| formula | symmetry | case | theory | maximum first-shell Se–neighbour separation r<sub>max</sub> [Å] | strain perpendicular to the (100) plane [%] |
|---|---|---|---|---|---|
| monoclinic SbVSe<sub>2</sub>Te<sub>2</sub> | P2/m | (100) plane strained biaxially by +2% | DFT (PBEsol) | 2.797 | -2.462 |
| monoclinic ZrSnS<sub>2</sub>Se<sub>2</sub> | Cm | (100) plane strained biaxially by -2.4% | r²SCAN+D3(BJ) | 2.732 | 1.591 |